r2SCAN+rVV10 run on hydroxylated alpha-phase Al2O3 (0001) with 15.3 × 10¹⁴ bridging OH groups per cm², Cl atom (in Cl3Ta; bonded to Ta; accepting an H bond from O; one of 2 alike) of the adsorbed product of the step O-H* + O-TaCl4* → (O)2TaCl3* + HCl (earlier: TaCl5 binds at O-H and loses Cl as HCl), at a coverage of 0.73/nm² (remark: the product may have lower forms) finished: d_Cl-Ta = 2.41 Å, acceptor···H separation in the H bond accepted from O–H = 2.32 Å, height above the topmost non-hydrogen atom of the adsorbate-free surface = 2.7 Å
LAK ΔSCF on r2SCAN geometries run on amorphous In-Ga-Zn oxide (In:Ga:Zn = 2:1:3), O atom (neighbours Zn at 1.86 Å (which has 4 O), Ga at 2.01 Å (5 O), Zn at 2.02 Å (4 O), Zn at 2.36 Å (4 O); 2.51 Å from the defect) at interstitial H (charge -1; as H on metal; nearest metals Zn at 1.6 Å, Zn at 1.7 Å, Zn at 2.8 Å, Zn at 2.8 Å and Ga at 3.0 Å) (remark: not checked against measurements; a learned potential made the glass; usually not the lowest form at this charge; without the cell's charged background, about 0.2 eV higher per unit of positive charge) finished: O 1s XPS binding energy shift vs. the mean over O atoms in the defect-free film = -0.29 eV
transition-state theory with Eckart tunneling on ωB97M-V//ωB97X-D3(BJ) run on the gas-phase abstraction Pt(CH3)2(cod) + O → Pt(CH2)(CH3)(cod) + OH, cod: 1,5-cyclooctadiene (remark: not checked against measurements) finished: log10 P_rxn (per collision, T = 100 °C, high-pressure limit) = -3.1, log10 P_rxn (per collision, T = 200 °C, high-pressure limit) = -3.1, log10 P_rxn (per collision, T = 300 °C, high-pressure limit) = -3.1, log10 P_rxn (per collision, T = 400 °C, high-pressure limit) = -3.1
HSE06-D3//r2SCAN+rVV10 run on acetic acid adsorbed on GaN(0001), with H on three in four of the top Ga atoms, coverage 0.95 per nm², intact (remark: not checked against measurements; the slab has an unscreened polarization field; at best metastable, as a reacted form is lower in r2SCAN+rVV10) finished: energy of adsorption, negative when adsorption is favorable = -1.64 eV
TASK on r2SCAN geometries run on GaAs (F-43m) with Ca on 3.12% of the Ga sites (6.9×10²⁰ cm⁻³), periodic array of neutral dopants, at the undoped r2SCAN lattice, no spin-orbit coupling (remark: not checked against measurements) finished: VBM shift upon doping, with host-core alignment = 0.068 eV, spectral weight PKm(k) of the valence band edge state = 91 %, Ca-projected weight of the valence-band edge = 2.6 %, CBM shift upon doping, with host-core alignment = 0.035 eV, spectral weight retained by the conduction band edge = 88 %, Ca share of the CB edge = 0.0 %
PBEsol ΔSCF on r2SCAN+rVV10 geometries run on OH/H-terminated Si(100)-(2×1) (one of each per dimer, all OH on the same side of the dimer row), Cl atom (bonded to Nb; Cl-Nb 2.33 Å; one of 4 alike) of intact adsorbed NbCl5, at a coverage of 0.85/nm² (remark: its lab check passed, but had no case like this; the surface is metastable, as it has a lower form; less sure, as electrons probably drifted into a level that the hole pulls down) finished: EB(Cl 2p3/2) (adsorbate-free surface E_vac = 0, calibrated to one experimental line) = 203.27 eV
r2SCAN on r2SCAN+rVV10 geometries run on adsorbate-free Pd(111), intact adsorbed SiMe2(NMe2)2, at a coverage of 0.95/nm² finished: WF after adsorption = 3.42 eV
rev-vdW-DF2 run on Al(N(CH3)2)Cl2 adsorbed on Al/Cu-terminated η2-CuAl(001) (axes b < c < a) finished: longest intra-adsorbate Al-Cl bond length = 2.33 Å
a mean-field microkinetic model on rev-vdW-DF2 (worse than guessing on published processes) run on thermal ALD of W on W(110) from WOCl4, then NH3, doses: 10 Pa for 2 s then 100 Pa for 10 s, with 5 s purges (remark: this model missed its lab check; saturation is unsure, as dense layers rebuild the surface; no growth of W, with solid W2N favoured; that may be false, as this functional puts deposition too far uphill) finished: net areal density of W atoms added per cycle at 100 °C = 0.00 atoms/nm²
r2SCAN on r2SCAN+rVV10 geometries run on freestanding AlN thin film with (0001) orientation and 6 cation layers derived from the wurtzite structure (P63mc), 2×2 cell, with 1 × (Cl⁻ added on the positive face and H⁺ added on the negative face) per 33 Å² cell, faces named by its polarization as cut (remark: not checked against measurements; the film left that phase as it relaxed, and what it became depends on the search; the bare film is only metastable) finished: reaction energy relative to the bare film per pair of charges added to the surfaces, with uptake of HCl (negative if favorable) = -9.356 eV
r2SCAN+rVV10//rev-vdW-DF2 run on surface reaction Si3H8(ads) → SiH3SiHSiH3(ads) + H(ads) on Co/Si-terminated CoSi(100) initially covered with 8.5 Cl adatoms per nm², periodic surface cell of 1.17 square nanometres (remark: the same calculation in rev-vdW-DF2 missed its lab check on clean surfaces' barriers; the surface itself rearranges; it may split as it lands; the layer rearranges into a higher form than its reference, and a lower one may exist; the barrier may be too low, as DFT didn't follow the whole path; the slab's lower magnetic state isn't used) finished: activation barrier relative to the adsorbed reactant = 1.28 eV
r²SCAN run on bixbyite In2O3 (space group Ia-3), F_i center, charge 0, C1 symmetry, atom: the defect's F, with 3 In and 3 O as neighbours finished: largest wavenumber from the one-atom partial Hessian (rest of the lattice frozen) = 482 cm⁻¹, Einstein-oscillator wavenumber ν̃_E for one atom vibrating along its second-stiffest axis in an otherwise rigid lattice = 275 cm⁻¹, Einstein wavenumber along the softest principal axis (all other atoms fixed) = 168 cm⁻¹
rev-vdW-DF2 run on bare WC(0001), ending in W, ordered monolayer of the phosphonic acid C6H7O3P (R-PO(OH)2 → RPO3H* + ½ H2, R = phenyl), packing density 3.42 molecules/nm², 1 per supercell finished: average number of bonds formed with the substrate = 3 per molecule, average O–W bond length (molecule–surface) = 2.25 Å
HSE06-D3(BJ) on r2SCAN+rVV10 geometries run on bilayer of α-In2Se3-type In2Te3 (fourfold side up) on α-In2Se3-type In2Te3 (fourfold side down) in AbBcA AcBbA stacking, stacking listed bottom to top, anions in uppercase (remark: not checked against measurements; a layer's own planes slip at some shifts, so it may keep its form only by symmetry; sensitive to the layer spacing, which this method didn't relax) finished: energy difference relative to the AbBcA BaCcB stacking configuration = 219.75 meV per unit cell
harmonic transition-state theory on optB88-vdW//rev-vdW-DF2 run on the reaction MoHCp(CO)3* → MoHCp(CO)2* + CO* on Mo(110) precovered with 9.1 CO per nm², 1.75 nm² cell (remark: the same calculation in rev-vdW-DF2 missed its lab check on clean surfaces' barriers; the saddle has no imaginary mode on a rigid slab; may be too fast, as any rise to the separated fragments isn't counted) finished: log10 of the forward rate constant in s⁻¹ at 200 °C = 11.5, log10 of the forward rate constant in s⁻¹ at 300 °C = 11.7, log10 of the forward rate constant in s⁻¹ at 400 °C = 11.9
rev-vdW-DF2 run on *CH3OH → *CH2OH + *H on CH2CHCH2*-precovered Ir(211), 1.8 CH2CHCH2* nm⁻², periodic surface cell of 1.09 square nanometres finished: C–H distance in the transition state, breaking bond = 1.39 Å, ν‡ (magnitude of the imaginary frequency, fixed slab) = 674 cm⁻¹, net QTAIM charge on the adsorbate in the transition state = 0.04 e, ZPE correction to the forward barrier = -0.13 eV